Relaxed structures from a DFT study of ClF3 adsorbed on bare bixbyite Y2O3(111)

They can include metastable forms and reference structures, such as a clean host or a free molecule. Learned potentials proposed many of the starting structures, and made any amorphous part.

A slab (ClF3O72Y48, net moment 2 μB), relaxed in r2SCAN+rVV10 with the first 40 atoms held:
124
Lattice="14.9658 0 0 -7.4829 12.9608 0 0 0 29" pbc="T T F"
O -0.028 6.558 5
O -1.793 9.699 5
O 1.81 9.658 5.001
O 3.585 6.307 5.317
O -3.818 6.697 5.316
O 0.222 12.912 5.317
O 9.199 3.11 5.449
O 7.665 6.412 5.45
O 10.955 0.029 5.457
O 5.573 3.434 5.451
O 2.027 3.454 5.459
O 9.457 9.473 5.458
Y 7.277 2.026 5.811
Y 9.565 5.29 5.811
Y 5.596 5.64 5.811
Y -0.003 8.639 5.75
Y -1.866 5.791 5.893
Y 3.393 8.45 5.894
Y -1.538 11.675 5.894
Y 11.103 2.109 6.04
Y 3.754 2.286 6.041
Y 1.62 5.535 6.039
Y 7.582 8.562 6.041
Y -3.504 8.785 6.039
Y 1.873 11.597 6.039
Y 0.318 2.337 6.259
Y -5.621 11.512 6.259
Y 5.294 12.068 6.259
O 1.976 0.774 6.368
O 13.301 1.325 6.368
O 7.161 10.857 6.368
O 5.379 0.816 6.641
O 11.563 4.25 6.64
O 5.496 7.889 6.642
O -0.355 4.382 6.806
O 3.86 10.463 6.805
O -3.515 11.072 6.805
O -1.696 7.598 7.076
O 1.743 7.694 7.076
O -0.058 10.624 7.076
O 5.718 5.278 7.949
O 7.568 2.284 7.955
O 9.21 5.403 7.957
O 11.005 1.9 8.204
O 3.622 2.463 8.2
O 7.808 8.584 8.207
O 2 5.111 8.338
O 0.282 2.11 8.446
O -4.051 8.672 8.359
O 2.049 12.136 8.354
O 5.494 12.154 8.447
O -5.801 11.667 8.456
Y 5.582 1.34 8.8
Y 13.134 1.41 8.818
Y 11.006 4.169 8.796
Y 5.832 7.443 8.829
Y 7.166 10.666 8.823
Y 2.125 0.902 8.877
Y 7.496 4.32 8.996
Y 0.009 4.347 9.059
Y 3.977 4.477 9.149
Y -3.714 10.791 9.06
Y 3.706 10.772 9.055
Y 9.114 1.187 9.2
Y 1.845 7.207 9.227
Y 9.371 7.305 9.199
Y -2.143 7.746 9.225
Y 0.309 10.939 9.213
O 1.95 9.43 9.62
O -1.664 9.936 9.636
O 4.023 0.002 9.723
O -2.018 3.51 9.678
O -0.304 6.518 9.655
O 5.444 9.468 9.696
O 7.147 0.106 9.787
O 11.286 6.142 9.787
O 3.987 6.683 9.82
O 5.806 3.224 10.011
O 9.293 3.365 10.043
O 7.408 6.351 10.034
O 13.236 0.954 10.964
O 7.549 10.973 10.954
O 1.679 1.149 11.052
O 3.488 4.254 11.239
O 0.346 4.209 11.294
O -3.941 10.514 11.282
O 3.581 11.107 11.291
O 9.498 0.766 11.371
O 9.53 7.825 11.367
O 1.731 7.209 11.487
O -2.146 7.831 11.548
O 0.365 10.903 11.524
Y -1.674 3.18 11.924
Y -0.342 6.477 11.927
Y 2.026 9.407 11.855
Y -1.712 10.01 11.864
Y 7.395 0.085 11.955
Y 11.165 6.37 11.956
Y 5.552 9.938 11.994
Y -3.946 12.799 12.011
Y 11.566 0.177 12.134
Y 3.744 6.405 12.081
Y 9.029 9.898 12.138
Y 9.375 3.017 12.212
Y 5.469 3.356 12.177
Y 7.645 6.604 12.205
Y 7.503 12.899 12.185
Y 2.001 3.05 12.28
O -2.075 5.204 12.506
O 5.761 5.5 12.547
O 3.951 8.547 12.548
O 7.342 2.242 12.571
O 9.341 5.203 12.567
O -1.948 12.106 12.581
O 3.885 1.938 12.726
O 11.396 2.329 12.711
O 7.237 8.69 12.714
F -0.009 8.671 12.909
O -5.7 11.898 13.02
O 5.687 11.931 13.006
O 0.022 2.098 13.068
F 2.496 5.003 13.573
Cl 0.777 5.833 14.562
F -0.617 6.509 15.248
